HSE06 ΔSCF on r2SCAN geometries run on amorphous In-Ga-Zn oxide (In:Ga:Zn = 2:3:1), O atom (neighbours Ga at 1.86 Å (which has 4 O), Ga at 1.95 Å (5 O), In at 2.16 Å (4 O); 3.64 Å from the defect) at interstitial H (charge -1; as H on metal; nearest metals In at 1.7 Å, Zn at 2.7 Å, Zn at 2.9 Å, Ga at 3.3 Å and Ga at 3.8 Å) (remark: not checked against measurements; a learned potential made the glass; usually not the lowest form at this charge; includes a lasting rearrangement of the glass; without the cell's charged background, about 0.2 eV higher per unit of positive charge) finished: XPS chemical shift ΔEb of the O 1s level relative to its mean in the defect-free film = 0.34 eV
HSE06 ΔSCF on r2SCAN geometries run on Ga2O3 in the amorphous state, O atom (neighbours Ga at 1.84 Å (which has 4 O), Ga at 1.94 Å (6 O), Ga at 2.02 Å (6 O), Ga at 2.22 Å (5 O)), defect-free quenched configuration #8 (remark: not checked against measurements; a learned potential made the glass) finished: XPS chemical shift ΔEb of the O 1s level relative to its mean in the defect-free film = -0.13 eV
LAK ΔSCF on r2SCAN geometries run on amorphous In-Ga-Zn oxide (In:Ga:Zn = 1:3:6), O atom (neighbours Ga at 1.90 Å (which has 4 O), Zn at 1.97 Å (4 O), Zn at 2.02 Å (4 O), Zn at 2.09 Å (4 O); 1.88 Å from the defect) at an O vacancy (charge +2; the missing O was bonded to 1 Ga and 2 Zn; nearest metals Zn at 1.8 Å, Ga at 2.4 Å, Zn at 2.5 Å, Zn at 2.7 Å and Ga at 2.8 Å) (remark: not checked against measurements; a learned potential made the glass; includes a lasting rearrangement of the glass; without the cell's charged background, about 0.2 eV higher per unit of positive charge) finished: XPS chemical shift ΔEb of the O 1s level relative to its mean in the defect-free film = 1.06 eV
HSE06 ΔSCF on r2SCAN geometries run on amorphous In-Ga-Zn oxide (In:Ga:Zn = 10:1:1), O atom (of a hydroxyl; neighbours Zn at 1.93 Å (which has 5 O), In at 2.08 Å (6 O); H at 0.996 Å; 1.0 Å from the defect) at interstitial H (charge +1; as a hydroxyl; nearest metals In at 2.6 Å, In at 2.6 Å, Zn at 2.7 Å, In at 2.8 Å and In at 3.3 Å) (remark: a learned potential made the glass; without the cell's charged background, about 0.2 eV higher per unit of positive charge) finished: XPS chemical shift ΔEb of the O 1s level relative to its mean in the defect-free film = 0.87 eV
LAK ΔSCF on r2SCAN geometries run on orthorhombic Hf0.5Zr0.5O2 between TiN(111) electrodes, O atom (bonded to 2 Zr at 1.99 to 2.15 Å and 1 Ti at 2.09 Å; 3.0 Å from the defect's centre; 1.9 Å into the orthorhombic Hf0.5Zr0.5O2 from the electrode's outer plane that the polarization points towards) at interstitial H (1.8 Å into the orthorhombic Hf0.5Zr0.5O2 from the electrode's outer plane that the polarization points towards) in a stack (remark: atoms' shifts narrowly missed their lab check; one small model of the interface; the stack's own moments are left out) finished: O 1s binding energy shift with respect to the same atom without the defect = -0.58 eV
r2SCAN ΔSCF run on amorphous InGaZnO4, O atom (neighbours Zn at 2.01 Å (which has 4 O), In at 2.12 Å (5 O), In at 2.15 Å (5 O), Ga at 2.19 Å (4 O); 3.83 Å from the defect) at an O vacancy holding one H (charge -1; as H on metal; the missing O was bonded to 2 In and 1 Zn; nearest metals In at 1.8 Å, In at 1.9 Å, Zn at 2.2 Å, Ga at 2.8 Å and Ga at 3.0 Å) (remark: not checked against measurements; a learned potential made the glass; the structure isn't a minimum in HSE06; it may ionize in a larger cell; metals trap two of the electrons, and in HSE06 such forms are almost never as stable as charge +1; without the cell's charged background, about 0.2 eV higher per unit of positive charge) finished: XPS chemical shift ΔEb of the O 1s level relative to its mean in the defect-free film = -0.23 eV
HSE06 ΔSCF on r2SCAN geometries run on amorphous indium-gallium oxide (3:1 In:Ga), random atom, defects: none (remark: not checked against measurements; a learned potential made the glass) finished: avg. ΔBE(O 1s) (11 sites bonded to 3 In, vs. mean O BE of the defect-free film) = -0.30 eV, O 1s core-level shift (CLS) from the mean O 1s binding energy of the defect-free film, averaged over the 16 sites with 3 In and 1 Ga nearest neighbours = 0.33 eV, avg. ΔBE(O 1s) (11 sites bonded to 4 In, vs. mean O BE of the defect-free film) = 0.08 eV, O 1s core-level shift (CLS) from the mean O 1s binding energy of the defect-free film, averaged over the 8 sites with 1 In and 2 Ga nearest neighbours = 0.03 eV
HSE06 ΔSCF on r2SCAN geometries run on alpha-Al2O3, Y-for-Al substitution next to a missing Al atom, charge -3, atom: O with 2 Al at 1.71 to 1.79 Å and 1 Y at 1.98 Å, 2.0 Å from the defect (remark: such values missed their lab check) finished: O 1s core-level shift relative to the perfect crystal = -2.51 eV
HSE06 ΔSCF run on amorphous Al2O3 capped with amorphous ZrO2, O atom (bonded to 3 Zr at 2.04 to 2.09 Å; 2.3 Å from the defect's centre; 4.2 Å into the amorphous ZrO2 from the interface) at interstitial H (charge -1; 2.0 Å into the amorphous ZrO2 from the interface) in a stack (remark: atoms' shifts narrowly missed their lab check; one small model of the interface) finished: O 1s binding energy shift with respect to the same atom without the defect = -0.25 eV
LAK ΔSCF on r2SCAN geometries run on amorphous InGaZnO_x (In/Ga/Zn molar ratio 1/1/2), O atom (of a hydroxyl; neighbours Zn at 1.98 Å (which has 4 O), In at 2.24 Å (6 O), In at 2.39 Å (6 O); H at 0.968 Å; 0.97 Å from the defect) at interstitial H (charge -1; as a hydroxyl; nearest metals Zn at 2.4 Å, In at 2.6 Å, In at 2.7 Å, Ga at 2.9 Å and Zn at 2.9 Å) (remark: a learned potential made the glass; it may ionize in a larger cell; metals trap two of the electrons, and in HSE06 such forms are almost never as stable as charge +1; includes a lasting rearrangement of the glass; without the cell's charged background, about 0.2 eV higher per unit of positive charge) finished: XPS chemical shift ΔEb of the O 1s level relative to its mean in the defect-free film = 1.68 eV
PBEsol ΔSCF on HSE06 geometries run on SiO2/Si(001) under 1.5% biaxial tension, O atom (bonded to 2 Si at 1.62 to 1.69 Å with an angle of 154°; 2.2 Å from the defect's centre; 1.9 Å into the Si from the interface) at a Si vacancy (charge -1; spin moment 1 μB; 2.1 Å into the Si from the interface) in a stack (remark: atoms' shifts narrowly missed their lab check; one small model of the interface; the mean of any spin-split line; atoms move off their sites) finished: O 1s binding energy shift with respect to the same atom without the defect = -0.92 eV
HSE06 ΔSCF on r2SCAN geometries run on amorphous gallium-zinc oxide (1:2 Ga:Zn), O atom (neighbours Zn at 1.84 Å (which has 3 O), Zn at 1.98 Å (4 O), Zn at 2.00 Å (4 O), Zn at 2.02 Å (4 O); 3.3 Å from the defect) at an O vacancy (charge +2; the missing O was bonded to 4 Zn; nearest metals Zn at 2.4 Å, Zn at 2.5 Å, Zn at 2.7 Å, Zn at 2.8 Å and Zn at 3.2 Å) (remark: not checked against measurements; a learned potential made the glass; without the cell's charged background, about 0.2 eV higher per unit of positive charge) finished: XPS chemical shift ΔEb of the O 1s level relative to its mean in the defect-free film = 0.51 eV
r2SCAN ΔSCF on r2SCAN+rVV10 geometries run on TiO2(001) (anatase, hydroxylated, terminal OH at 4.7 nm⁻²), O atom (in C2H3O2; bonded to C; accepting 2 H bonds from O) of the adsorbed product of the step OH* + AcOH → OAc* + H2O, coverage = 0.78/nm2 (remark: not checked against measurements; the real surface's full reconstruction is left out; the product may have lower forms) finished: EB(O 1s) − EB(O 1s, O bonded to C in AcOH gas) = -0.86 eV, initial-state contribution to the O 1s core-level shift relative to O bonded to C in gas-phase AcOH = 1.09 eV, core-hole screening part of the O 1s CLS relative to O bonded to C in an isolated AcOH molecule = -1.95 eV
r2SCAN ΔSCF run on HfZrO4 [Pc, No. 7], Ta-for-Hf substitution next to a missing O atom, polar orthorhombic phase, Hf and Zr in alternate (001) planes, charge -1, on the O site with 2 Hf at 2.12 to 2.24 Å and 2 Zr at 2.15 to 2.26 Å, atom: O with 1 Ta at 1.96 Å and 2 Zr at 2.08 to 2.14 Å, 2.0 Å from the defect (remark: such values missed their lab check) finished: O 1s binding energy shift with respect to the corresponding site in the pristine bulk = 0.35 eV, O 1s BE shift referenced to the mean over O sites in the pristine host = 0.13 eV, initial-state component of the oxygen 1s XPS chemical shift, referenced to the same crystallographic site in the defect-free host = 0.48 eV, final-state relaxation contribution to the O 1s BE shift from the perfect-lattice value at the same site = -0.13 eV
LAK ΔSCF on r2SCAN geometries run on amorphous indium-gallium oxide (1:1 In:Ga), O atom (neighbours Ga at 1.84 Å (which has 4 O), Ga at 1.88 Å (3 O), In at 2.17 Å (6 O); 2.49 Å from the defect) at an O vacancy (charge 0; the missing O was bonded to 1 In and 2 Ga; nearest metals Ga at 1.5 Å, In at 1.6 Å, Ga at 2.6 Å, Ga at 3.3 Å and In at 3.4 Å) (remark: not checked against measurements; a learned potential made the glass) finished: XPS chemical shift ΔEb of the O 1s level relative to its mean in the defect-free film = 0.02 eV
CCSD(T) with a fixed core hole on r2SCAN+rVV10 geometries run on gaseous acetaldehyde (MeCHO), O atom (bonded to C), isolated molecular species finished: O 1s CLS relative to O coordinated to 2 H in an isolated H2O molecule = -1.22 eV